r2SCAN predicts that Be12 Nb1 in I4/mmm, #139 has a bare conduction-electron plasma energy E$_{p}$ of 4.76 eV, a lowest of the three principal unscreened plasma energies of 4.26 eV, a lowest volume plasmon energy E$_{p}$ of 19.87 eV, a negative of the ratio of the real to the imaginary part of the permittivity at 633 nm of 0.01, a percentage of solar radiation absorbed by an opaque slab of 44 % and a visible light transmission (VLT) through a 10 nm film of 27 %. r2SCAN predicts that Ba1 Ga3 In4 in P4/mmm, #123 has a bare conduction-electron plasma energy E$_{p}$ of 5.02 eV, a lowest of the three principal unscreened plasma energies of 2.84 eV, a lowest volume plasmon energy E$_{p}$ of 11.31 eV, a negative of the ratio of the real to the imaginary part of the permittivity at 633 nm of 0.14, a percentage of solar radiation absorbed by an opaque slab of 32 % and a visible light transmission (VLT) through a 10 nm film of 15 %.